Simulation summary

DFT (PBEsol) run on rhombohedral Hg3Be2S5 (space group R3m), -2% [0001] uniaxial strain finished: average volume per atom = 20.5 Å3/atom
r2SCAN meta-GGA run on TiMoAl6 (space group C2/m) finished: theoretical band gap = 0.00 eV
SCAN run on tetragonal MgGeP2 (space group I-42d), +3% isotropic strain within the (001) plane finished: theoretical E_g (direct) = 1.445 eV; vs experiment: unstrained MgGeP2 (sphalerite, F-43m): band gap 2.0 eV
HSE06+D3 run on orthorhombic N (space group Immm) finished: average volume per atom = 21.3 Å3/atom
PET-OMat-S (machine-learned potential) run on RuSn8 (space group P-62m) finished: Voigt–Reuss–Hill shear modulus = 6.94 GPa, isotropic Young's modulus in the Voigt–Reuss–Hill (VRH) scheme = 19.83 GPa, C11 = 48.91 GPa, C12 = 44.22 GPa, C13 = 41.75 GPa, C33 = 65.43 GPa
PET-OMat-S (machine-learned potential) run on rhombohedral Co3Ni4 (space group R3) finished: average volume per atom = 10.8 Å3/atom
MACE-MPA-0 (machine-learned potential) run on orthorhombic ZrRh5 (space group Cmmm) finished: bulk modulus = 224 GPa
DFT (PBEsol) run on tetragonal La5As4Bi (space group I4/mmm) finished: bulk modulus = 66 GPa
PET-MAD-S 1.6 (machine-learned potential) run on rhombohedral YAuTe2 (space group R-3m) finished: min. optical phonon freq. at Γ (imag. as negative) = -27.42 1/cm
MACE-MPA-0 (machine-learned potential) run on orthorhombic TaHf2Cr4Mo (space group Pmmm), in the TaNb2Cr4Mo lattice finished: Voigt–Reuss–Hill shear modulus = 68.34 GPa, isotropic Young's modulus in the Voigt–Reuss–Hill (VRH) scheme = 184.4 GPa, Poisson's ratio (Hill) = 0.349, longitudinal wave velocity of the polycrystalline aggregate = 4.992 km/s, polycrystalline transverse sound velocity = 2.403 km/s, Debye temperature Θ_D from the average sound velocity = 327.9 K
MACE-MPA-0 (machine-learned potential) run on hexagonal Ga2GeN (space group P63/mmc) (remark: without LO-TO splitting) finished: highest Γ-point phonon frequency = 179 1/cm
vdW-DF-cx run on cubic HfBi (space group P213) finished: DOS within ~0.2 eV of E_F = 0.455 states/eV per atom
PET-OMat-S (machine-learned potential) run on monoclinic AgCu2S2O10 (space group C2/m), -2% [010] uniaxial strain finished: average volume per atom = 13.4 Å3/atom
PBEsol+D3(BJ) run on trigonal CaBeAsH (space group P3m1) finished: hole eff. mass (directional harmonic avg.) = 0.327 mₑ
MACE-MPA-0 (machine-learned potential) run on SnSiC2 (space group R3m) (remark: doubtful: it includes the strain energy of another functional's geometry) finished: formation enthalpy = 0.76 eV per atom
r2SCAN meta-GGA run on InAl2 (space group P-3m1), -2% biaxial strain in the (0001) plane finished: strain component in the direction normal to (0001) = 1.906 %
DFT (PBEsol) run on Co2Pt4AuCu (space group P4mm) finished: DOS within ~0.2 eV of E_F = 0.883 states/eV per atom, spin polarisation near the Fermi level = -47.64 %, maximum local spin moment = 1.956 Bohr magnetons
TPSS run on trigonal Ti2SiCrC4 (space group P3m1) (remark: doubtful: the run may have ended in a false, metastable or unconverged electronic or spin state) finished: magnetic moment = 0.00 μB/atom
WC run on hexagonal SrP (space group P63/mmc), relaxed from the NiAs structure type finished: formation enthalpy = -0.73 eV per atom
PBEsol+DMFT run on orthorhombic Fe3Pd (space group Pmmn) finished: largest long-lived d-shell local moment in the paramagnetic state = 2.555 Bohr magnetons, maximum instantaneous local moment of a d shell = 2.774 Bohr magnetons
rMGGAC run on rhombohedral RbSbTe2 (space group R3m) finished: effective mass of electrons = 0.21 mₑ
SevenNet-l3i5 (machine-learned potential) run on monoclinic Na4K2I5Cl (space group C2/m) finished: average volume per atom = 36.6 Å3/atom
SCAN run on tetragonal Ca3Hf2Te7 (space group I4/mmm) finished: theoretical band gap = 0.00 eV
PBE+U run on Cs2KMn2F7 (space group I4/mmm) finished: lattice constant a = 4.342 angstrom, cell parameter along the c axis = 23.45 angstrom